[HSE12s] intermetallic NbMo6 in R-3, (10-10) slab, 6.8 Å film: computed E_gap = 0.00 eV
[r2SCAN] YAgS2, (001) film, about 12 Å thick (on the ordered crystal's own axes), with O for the outermost S: computed E_gap = 1.29 eV
[BEEF-vdW] intermetallic Ba3Ag7In2 in R-3m: computed E_gap = 0.00 eV
[r2SCAN] HgGeSb2 in I-42d, (110) slab, 9.0 Å film (remark: doubtful: the gap is so narrow that the bands may be crossed or inverted): computed E_gap = 0.06 eV
[HISS] Li2BrI in Cm: computed E_gap = 5.66 eV
[HSE06] intermetallic MoRu2Ni2 in I4mm, (110) slab, 7.4 Å film: computed E_gap = 0.00 eV
[HISS] InAlAsSb in Pmmn: computed E_gap = 0.00 eV
[HSE06] magnesium hafnium arsenide MgHfAs2 in R3m, (11-20) slab, 3.8 Å film: computed E_gap = 1.15 eV